Q: What does optB88-vdW//rev-vdW-DF2 give for the step HCHO* → CH$_{2}$* + O* on TMM-precovered Ru(0001) (2.9 TMM/nm²) (1.02 nm² cell, tmm: trimethylenemethane) (remark: the same calculation in rev-vdW-DF2 missed its lab check on clean surfaces' barriers)?
A: The intrinsic activation energy of the surface step, from the adsorbed reactant is 1.07 eV, the reverse activation barrier from the separately adsorbed products is 1.93 eV and the transition-state destabilization relative to the clean surface, both energies referenced to the gas (positive = less stable) is 0.65 eV.

Q: What does r²SCAN+rVV10//rev-vdW-DF2 give for the reaction MoH2Cp2* → MoHCp2* + H* on Mo(110) (remark: the same calculation in rev-vdW-DF2 missed its lab check; an adsorbate's ring lies on the surface, and has nearly left its metal; it probably has a faster way to split)?
A: The intrinsic activation energy of the surface step, from the adsorbed reactant is 0.15 eV.

Task: estimate the rev-vdW-DF2 result for the surface reaction SiHCl$_{3}$* → SiHCl$_{2}$* + Cl* over MnP-structured RhSi(011), Si-terminated, axes b < a < c, with a preadsorbed Rh density of 20.2 per nm² (A = 1.58 nm²) (remark: this method missed its lab check on clean surfaces' barriers; an adsorbed state may be short-lived; it may split as it lands; the saddle is mainly another motion than the bond's breaking).
Answer: intrinsic activation energy of the surface step, from the adsorbed reactant 0.12 eV

Task: estimate the rev-vdW-DF2 result for the decomposition of surface-bound SiCl$_{2}$ to surface-bound SiCl and chlorine adatom on Rh(100) (remark: this method missed its lab check; the saddle is mainly another motion than the bond's breaking).
Answer: intrinsic activation energy of the surface step, from the adsorbed reactant 0.19 eV and saddle-point energy with respect to the gaseous reactant -3.41 eV

Task: estimate the rev-vdW-DF2 result for the reaction AlH3(N(CH3)3)* → AlH3* + N(CH3)3* on Al-terminated θ-CuAl2(001) precovered with 1.1 iPr-amd per nm² (1.83 nm² cell, iPr-amd: N,N'-diisopropylacetamidinate) (remark: this method missed its lab check on clean surfaces' barriers).
Answer: intrinsic activation energy of the surface step, from the adsorbed reactant 0.71 eV and saddle-point energy with respect to the gaseous reactant -0.72 eV

Q: What does rev-vdW-DF2 give for the reaction Ru(dmbd)(CO)3* → Ru(CH3C(CH2)C(CH2)CH2)(CO)3* + H* on Al-terminated RuAl(100) precovered with 14.9 Al per nm² (1.61 nm² cell, dmbd: 2,3-dimethylbutadiene) (remark: this method missed its lab check on clean surfaces' barriers; the surface itself rearranges; an adsorbed state may be short-lived; the barrier may be far too high, as the path may not begin at the reactant's lowest pose; the layer is metastable; DFT didn't follow the whole path)?
A: The intrinsic activation energy of the surface step, from the adsorbed reactant is 1.45 eV.

Q: What does r²SCAN+rVV10//rev-vdW-DF2 give for the reaction Ir(cod)(Cp)* → Ir(Cp)* + cod* on Ir(111) precovered with 5.6 CO per nm² (1.61 nm² cell, cod: 1,5-cyclooctadiene) (remark: the same calculation in rev-vdW-DF2 missed its lab check on clean surfaces' barriers; the barrier may be too high, as the path starts above the reactants' lowest state; DFT didn't follow the whole path)?
A: The intrinsic activation energy of the surface step, from the adsorbed reactant is 1.92 eV and the saddle-point energy with respect to the gaseous reactant is 0.44 eV.

Q: What does optB88-vdW//rev-vdW-DF2 give for AlHI* → AlI* + H* on Al/Cu-terminated η2-CuAl(001) (axes b < c < a) (remark: the same calculation in rev-vdW-DF2 missed its lab check)?
A: The intrinsic activation energy of the surface step, from the adsorbed reactant is 0.71 eV.

Q: What does RPBE//rev-vdW-DF2 give for the dissociation of adsorbed CH$_{3}$O into adsorbed CH$_{3}$ and O on Mo/Si-terminated tetragonal MoSi$_{2}$(110)?
A: The intrinsic activation energy of the surface step, from the adsorbed reactant is 1.42 eV.

Task: estimate the r²SCAN+rVV10//rev-vdW-DF2 result for the reaction Ta(CH3O)4(NH)* → Ta(CH3OH)(CH3O)3N* on N-terminated ε-TaN(10-11) (remark: the same calculation in rev-vdW-DF2 missed its lab check).
Answer: intrinsic activation energy of the surface step, from the adsorbed reactant 1.29 eV

Q: What does RPBE//rev-vdW-DF2 give for Al(CH$_{3}$)$_{3}$_ad → Al(CH$_{3}$)$_{2}$_ad + CH$_{3}$_ad on F-precovered Al$_{3}$Ti(110) (Al-term., 15.0 F_ad/nm²) (A = 1.4 nm²) (remark: the surface itself rearranges; the layer has a lower arrangement that the search missed; the saddle has no imaginary mode on a rigid slab; may include a further rebuilding of the surface; the saddle is mainly another motion than the bond's breaking)?
A: The intrinsic activation energy of the surface step, from the adsorbed reactant is 1.00 eV.

Q: What does optB88-vdW//rev-vdW-DF2 give for the elementary step Si$_{3}$H$_{8}$* → SiH$_{3}$SiH$_{2}$SiH$_{2}$* + H* on TaSi$_{2}$(10$\bar{1}$2) (Si termination) with N(CH$_{3}$)$_{2}$ pre-adsorbed at 3.9 per nm² (A = 1.53 nm²) (remark: the same calculation in rev-vdW-DF2 missed its lab check on clean surfaces' barriers; an adsorbed state may be short-lived; it may split as it lands; the surface itself rearranges; the layer rearranges into a higher form than its reference, and a lower one may exist)?
A: The intrinsic activation energy of the surface step, from the adsorbed reactant is 0.85 eV.